Simulation summary

crystal; symmetry; case; method; remark; result
W₄GeC₃; P4̄3m; -; WC; -; mean density of states in a window of roughly ±0.2 eV centred on E_F 0.461 states/eV per atom
Ni₂CoPtAl₄; P4/mmm; -; DFT-r2SCAN; -; "D_calc 8.104 g/cc; average nearest-neighbor distance 2.496 Å; cell parameter a 2.857 Å; cell parameter along the c axis 12.03 Å; average Ni-site bond length (14 nearest neighbors) 2.663 Å"
Mo₄SSe₇; P3m1; (0001) biaxial strain, ε = -2.4%; GFN1-xTB (tight binding); doubtful: it relaxed to a cell whose proportions differ from the given one's by over 8%; atomic volume 19.1 Å^3/atom
CsW₂N₆; Fd3̄m; -; PET-MAD-S 1.6 (machine-learned potential); without LO-TO splitting; ω_max(Γ) 804 1/cm
BaSrRuO₄; I4mm; -; DFT-PBEsol; doubtful; largest local spin magnetic moment μ_spin 0.339 Bohr magnetons
Ga2SeS; P63mc; +2% uniaxial strain along [1-100]; PBE+D3(BJ); -; lowest Γ-point phonon frequency excluding acoustic modes (imaginary reported as negative) 22.10 1/cm
Hf3TiO8; P-4m2; at 16 GPa; PBE0; -; calculated E_gap 4.58 eV
L12 Cu₃Ag; -; (001) biaxial strain, ε = +2%; AM05; -; atomic volume 12.7 Å^3/atom